Computed values

ZnF2(110) surface with one added formula unit of ZnF2, reaction Zn* + 2 F* + TMEDA(g) → ZnF2(TMEDA)(g) (TMEDA = tetramethylethylenediamine) at the added Zn atom (originally bonded to 5 F), periodic surface cell, 1.65 nm² in area; rev-vdW-DF2//r2SCAN+rVV10 (remark: not checked against measurements); overall energy of reaction per atom etched: 0.15 eV
ZrHfO4 (space group Pc), H at an interstitial site adjacent to substitutional W on the Hf site, polar orthorhombic phase, Hf and Zr in alternate (001) planes, charge +1, C1 symmetry, atom: the defect's H, with 1 O, 1 W and 1 Zr as neighbours; r²SCAN; single-atom spring constant k_max along the stiffest direction with all other atoms clamped: 44.4 eV/Å²; intermediate principal value of the onsite force-constant tensor Φ_ii (all other atoms clamped): 3.60 eV/Å²; minimum principal value of the onsite force-constant tensor Φ_ii (all other atoms clamped): 2.24 eV/Å²; ΔZPE (H − D, harmonic approximation): 92 meV
wurtzite BeO (space group P6_3mc), substitutional P on the Be site; DD-RSH-CAM; lowest stable defect charge state: -5 e
monoclinic ZnGaInO4 (space group P2/m), substitutional Li on the Zn site adjacent to substitutional Li on the Zn site, Ga and Zn ordered in rows, charge -1, spin 1/2, about Cs symmetry, nucleus: Li with 4 O at 1.95 to 2.01 Å, part of the defect, 2.01 Å from the atom with the most spin, mean of 2 alike; HSE06; a_iso(⁷Li): -3.13 MHz; dipolar HFCC A_dip of ⁷Li (A∥ = A_iso + 2A_dip): 2.71 MHz; ⁷Li quadrupolar coupling constant C_Q: -0.10 MHz; N↑ − N↓ in the atom's Voronoi cell: -0.005 electrons; spin-up minus spin-down p occupation in the atom's PAW sphere: -0.001 electrons
bixbyite Y2O3, substitutional Ge on the Y site adjacent to substitutional F on the O site, charge -1, spin 1/2, on the Y site with 6 O at a mean 2.28 Å, about C1 symmetry, nucleus: Y with 1 F at 2.22 Å and 5 O at 2.23 to 2.34 Å, 3.48 Å from the atom with the most spin; DD-PBE0 on HSE06 geometries; N↑ − N↓ in the atom's Voronoi cell: 0.057 electrons
amorphous phase of In-Ga-Zn-O with 2:3:1 cation stoichiometry, Ga atom (bonded to 4 O; 3.85 Å from the defect) at an O vacancy holding two H (charge 0; as two H on metals; the missing O was bonded to 1 In, 2 Ga and 1 Zn; nearest metals Ga at 2.0 Å, Ga at 2.2 Å, In at 2.3 Å, Zn at 2.8 Å and Ga at 3.4 Å); r²SCAN (remark: such values missed their lab check; a learned potential made the glass); ⁷¹Ga quadrupole coupling constant (C_Q): -15.4 MHz; asymmetry parameter η of the electric field gradient tensor: 0.74
a-SiO2 at a surface coverage of 4.1 OH/nm², reaction O-H* + O-Ga(OH)2* → (O)2Ga(OH)* + H2O (condensation; following O-H* + GaMe3 → O-GaMe2* + CH4 and then O-GaMe2* + H2O → O-GaMe(OH)* + CH4 and then O-GaMe(OH)* + H2O → O-Ga(OH)2* + CH4; the grafted Ga is bonded to one O and one OH of the surface), simulation box cross-sectional area: 1.45 nm2; RPBE//r2SCAN+rVV10 (remark: not checked against measurements; one patch of a glass that a learned potential made); reaction energy to the separated products: 0.60 eV; surface reaction energy before desorption of the gaseous product: -0.19 eV; gaseous product desorption energy: 0.78 eV
decomposition of Co(CH2CHCH2)(CO)3* to Co(CO)3* + CH2CHCH2* on CH2CHCH2-covered Co/Si-terminated CoSi(100) at 2.6 CH2CHCH2/nm², slab area 1.56 × 10⁻¹⁴ cm² per cell; harmonic transition-state theory on RPBE//rev-vdW-DF2 (remark: any barrier to entering the layer is left out; may be too fast, as any rise to the separated fragments isn't counted); log10 of the reactive uptake coefficient at 300 °C, excluding site blocking by the layer: -26.9